{"formula": "YCuSb2", "sg": "P4/nmm, #129", "case": "relaxed using the r2SCAN functional", "xc": "LAK", "a-axis ρ₀λ figure of merit in the constant-mean-free-path approximation [×10⁻¹⁶ Ω m²]": 14.4, "product of bulk resistivity and electron mean free path for current along c, with constant mean free path [×10⁻¹⁶ Ω m²]": 54.3, "product of bulk resistivity and electron mean free path ρ_0λ (constant λ, conductivity averaged over directions) [×10⁻¹⁶ Ω m²]": 19.1}
{"formula": "Heusler YAu2In", "sg": "Fm-3m", "case": "r2SCAN structure", "xc": "r2SCAN with spin–orbit coupling", "ρ₀λ figure of merit in the constant-mean-free-path approximation [×10⁻¹⁶ Ω m²]": 12.1}
{"formula": "Hf2Pd", "sg": "I4/mmm", "case": "r2SCAN structure", "xc": "DFT-PBEsol", "a-axis ρ₀λ figure of merit in the constant-mean-free-path approximation [×10⁻¹⁶ Ω m²]": 12.1, "product of bulk resistivity and electron mean free path for current along c, with constant mean free path [×10⁻¹⁶ Ω m²]": 12.1, "product of bulk resistivity and electron mean free path ρ_0λ (constant λ, conductivity averaged over directions) [×10⁻¹⁶ Ω m²]": 12.1}
{"formula": "Pd5CdP", "sg": "P4/mmm, #123", "case": "relaxed using the r2SCAN functional", "xc": "DFT-r2SCAN", "a-axis ρ₀λ figure of merit in the constant-mean-free-path approximation [×10⁻¹⁶ Ω m²]": 17.6, "product of bulk resistivity and electron mean free path for current along c, with constant mean free path [×10⁻¹⁶ Ω m²]": 13.1, "product of bulk resistivity and electron mean free path ρ_0λ (constant λ, conductivity averaged over directions) [×10⁻¹⁶ Ω m²]": 15.8}
{"formula": "LiCu2Ge", "sg": "Fm-3m, #225", "xc": "DFT-r2SCAN", "remark": "not checked against measurements", "ρ₀λ figure of merit in the constant-mean-free-path approximation [×10⁻¹⁶ Ω m²]": 9.34}
{"formula": "IrGa2", "sg": "Cmcm", "case": "r2SCAN structure, axes a < c < b", "xc": "DFT-r2SCAN", "a-axis ρ₀λ figure of merit in the constant-mean-free-path approximation [×10⁻¹⁶ Ω m²]": 9.52, "ρλ along the b axis at constant λ [×10⁻¹⁶ Ω m²]": 61.2, "product of bulk resistivity and electron mean free path for current along c, with constant mean free path [×10⁻¹⁶ Ω m²]": 53.5, "product of bulk resistivity and electron mean free path ρ_0λ (constant λ, conductivity averaged over directions) [×10⁻¹⁶ Ω m²]": 21.4}
{"formula": "CrB-type strontium monosilicide", "case": "r²SCAN geometry, c < a < b setting", "xc": "DFT-PBEsol", "a-axis ρ₀λ figure of merit in the constant-mean-free-path approximation [×10⁻¹⁶ Ω m²]": 40.8, "ρλ along the b axis at constant λ [×10⁻¹⁶ Ω m²]": 69.9, "product of bulk resistivity and electron mean free path for current along c, with constant mean free path [×10⁻¹⁶ Ω m²]": 23.2, "product of bulk resistivity and electron mean free path ρ_0λ (constant λ, conductivity averaged over directions) [×10⁻¹⁶ Ω m²]": 36.7}
{"formula": "SrGe2", "sg": "P-3m1", "case": "r2SCAN structure", "xc": "DFT-PBEsol", "a-axis ρ₀λ figure of merit in the constant-mean-free-path approximation [×10⁻¹⁶ Ω m²]": 53.3, "product of bulk resistivity and electron mean free path for current along c, with constant mean free path [×10⁻¹⁶ Ω m²]": 138, "product of bulk resistivity and electron mean free path ρ_0λ (constant λ, conductivity averaged over directions) [×10⁻¹⁶ Ω m²]": 67.0}
{"formula": "Mg2Ga", "sg": "P-62c, #190", "case": "relaxed using the r2SCAN functional", "xc": "DFT-HSE06", "a-axis ρ₀λ figure of merit in the constant-mean-free-path approximation [×10⁻¹⁶ Ω m²]": 27.6, "product of bulk resistivity and electron mean free path for current along c, with constant mean free path [×10⁻¹⁶ Ω m²]": 15.9, "product of bulk resistivity and electron mean free path ρ_0λ (constant λ, conductivity averaged over directions) [×10⁻¹⁶ Ω m²]": 22.1}
{"formula": "Li2PdH2", "sg": "I4/mmm, #139", "case": "relaxed using the r2SCAN functional", "xc": "DFT-HSE06", "a-axis ρ₀λ figure of merit in the constant-mean-free-path approximation [×10⁻¹⁶ Ω m²]": 26.7, "product of bulk resistivity and electron mean free path for current along c, with constant mean free path [×10⁻¹⁶ Ω m²]": 497, "product of bulk resistivity and electron mean free path ρ_0λ (constant λ, conductivity averaged over directions) [×10⁻¹⁶ Ω m²]": 39.0}
{"formula": "Heusler YAg2In", "case": "relaxed using the r2SCAN functional", "xc": "r2SCAN with spin–orbit coupling", "ρ₀λ figure of merit in the constant-mean-free-path approximation [×10⁻¹⁶ Ω m²]": 16.7}
{"formula": "Pt5Al3", "sg": "Pbam, #55", "case": "r²SCAN geometry, c < a < b setting", "xc": "r2SCAN with spin–orbit coupling", "a-axis ρ₀λ figure of merit in the constant-mean-free-path approximation [×10⁻¹⁶ Ω m²]": 27.3, "ρλ along the b axis at constant λ [×10⁻¹⁶ Ω m²]": 16.0, "product of bulk resistivity and electron mean free path for current along c, with constant mean free path [×10⁻¹⁶ Ω m²]": 22.4, "product of bulk resistivity and electron mean free path ρ_0λ (constant λ, conductivity averaged over directions) [×10⁻¹⁶ Ω m²]": 20.9}
{"formula": "Y3Os", "sg": "Pnma", "case": "r2SCAN structure, axes c < a < b", "xc": "DFT-HSE06", "a-axis ρ₀λ figure of merit in the constant-mean-free-path approximation [×10⁻¹⁶ Ω m²]": 36.2, "ρλ along the b axis at constant λ [×10⁻¹⁶ Ω m²]": 32.7, "product of bulk resistivity and electron mean free path for current along c, with constant mean free path [×10⁻¹⁶ Ω m²]": 30.5, "product of bulk resistivity and electron mean free path ρ_0λ (constant λ, conductivity averaged over directions) [×10⁻¹⁶ Ω m²]": 33.0}
{"formula": "LuCoGe2", "sg": "Cmcm, #63", "case": "DFT-r2SCAN optimised structure, a_0 < c_0 < b_0", "xc": "DFT-PBEsol", "a-axis ρ₀λ figure of merit in the constant-mean-free-path approximation [×10⁻¹⁶ Ω m²]": 11.0, "ρλ along the b axis at constant λ [×10⁻¹⁶ Ω m²]": 35.4, "product of bulk resistivity and electron mean free path for current along c, with constant mean free path [×10⁻¹⁶ Ω m²]": 8.61, "product of bulk resistivity and electron mean free path ρ_0λ (constant λ, conductivity averaged over directions) [×10⁻¹⁶ Ω m²]": 12.7}
{"formula": "LaRuGe", "sg": "P4/nmm, #129", "case": "relaxed using the r2SCAN functional", "xc": "DFT-r2SCAN", "a-axis ρ₀λ figure of merit in the constant-mean-free-path approximation [×10⁻¹⁶ Ω m²]": 17.7, "product of bulk resistivity and electron mean free path for current along c, with constant mean free path [×10⁻¹⁶ Ω m²]": 13.5, "product of bulk resistivity and electron mean free path ρ_0λ (constant λ, conductivity averaged over directions) [×10⁻¹⁶ Ω m²]": 16.0}
{"formula": "LiPdIn2", "sg": "Fm-3m, #225", "case": "relaxed using the r2SCAN functional", "xc": "LAK", "ρ₀λ figure of merit in the constant-mean-free-path approximation [×10⁻¹⁶ Ω m²]": 12.5}
{"formula": "L12 ScPt3", "sg": "Pm-3m, #221", "case": "relaxed using the r2SCAN functional", "xc": "r2SCAN with spin–orbit coupling", "ρ₀λ figure of merit in the constant-mean-free-path approximation [×10⁻¹⁶ Ω m²]": 10.7}
{"formula": "SnMo6S8", "sg": "R-3", "case": "r2SCAN structure", "xc": "DFT-HSE06", "a-axis ρ₀λ figure of merit in the constant-mean-free-path approximation [×10⁻¹⁶ Ω m²]": 40.0, "product of bulk resistivity and electron mean free path for current along c, with constant mean free path [×10⁻¹⁶ Ω m²]": 29.1, "product of bulk resistivity and electron mean free path ρ_0λ (constant λ, conductivity averaged over directions) [×10⁻¹⁶ Ω m²]": 35.6}
{"formula": "L10 TiGa", "xc": "RPBE", "remark": "not checked against measurements", "a-axis ρ₀λ figure of merit in the constant-mean-free-path approximation [×10⁻¹⁶ Ω m²]": 8.87, "product of bulk resistivity and electron mean free path for current along c, with constant mean free path [×10⁻¹⁶ Ω m²]": 12.6, "directionally averaged resistivity–mean free path product, constant-λ approximation [×10⁻¹⁶ Ω m²]": 9.85}
{"formula": "Ca2Au2Pb", "sg": "P4/mbm", "case": "r2SCAN structure", "xc": "LAK", "a-axis ρ₀λ figure of merit in the constant-mean-free-path approximation [×10⁻¹⁶ Ω m²]": 19.5, "product of bulk resistivity and electron mean free path for current along c, with constant mean free path [×10⁻¹⁶ Ω m²]": 12.3, "product of bulk resistivity and electron mean free path ρ_0λ (constant λ, conductivity averaged over directions) [×10⁻¹⁶ Ω m²]": 16.3}
{"formula": "HfSiSe", "sg": "P4/nmm", "case": "r2SCAN structure", "xc": "DFT-r2SCAN", "a-axis ρ₀λ figure of merit in the constant-mean-free-path approximation [×10⁻¹⁶ Ω m²]": 22.5, "product of bulk resistivity and electron mean free path for current along c, with constant mean free path [×10⁻¹⁶ Ω m²]": 155, "product of bulk resistivity and electron mean free path ρ_0λ (constant λ, conductivity averaged over directions) [×10⁻¹⁶ Ω m²]": 31.5}
{"formula": "NbIr", "sg": "Pmma, #51", "case": "r²SCAN geometry, b < c < a setting", "xc": "LAK", "a-axis ρ₀λ figure of merit in the constant-mean-free-path approximation [×10⁻¹⁶ Ω m²]": 11.0, "ρλ along the b axis at constant λ [×10⁻¹⁶ Ω m²]": 6.61, "product of bulk resistivity and electron mean free path for current along c, with constant mean free path [×10⁻¹⁶ Ω m²]": 8.87, "product of bulk resistivity and electron mean free path ρ_0λ (constant λ, conductivity averaged over directions) [×10⁻¹⁶ Ω m²]": 8.45}
{"formula": "Sr5Al9", "sg": "R-3m, #166", "case": "relaxed using the r2SCAN functional", "xc": "DFT-HSE06", "a-axis ρ₀λ figure of merit in the constant-mean-free-path approximation [×10⁻¹⁶ Ω m²]": 19.6, "product of bulk resistivity and electron mean free path for current along c, with constant mean free path [×10⁻¹⁶ Ω m²]": 99.8, "product of bulk resistivity and electron mean free path ρ_0λ (constant λ, conductivity averaged over directions) [×10⁻¹⁶ Ω m²]": 26.7}
{"formula": "LaPdSb", "sg": "P63/mmc, #194", "case": "relaxed using the r2SCAN functional", "xc": "DFT-HSE06", "remark": "without dispersion, so weakly bound layers or chains may lie too far apart; its Fermi surface is small, so slight doping could change this greatly", "a-axis ρ₀λ figure of merit in the constant-mean-free-path approximation [×10⁻¹⁶ Ω m²]": 123, "product of bulk resistivity and electron mean free path for current along c, with constant mean free path [×10⁻¹⁶ Ω m²]": 349, "product of bulk resistivity and electron mean free path ρ_0λ (constant λ, conductivity averaged over directions) [×10⁻¹⁶ Ω m²]": 157}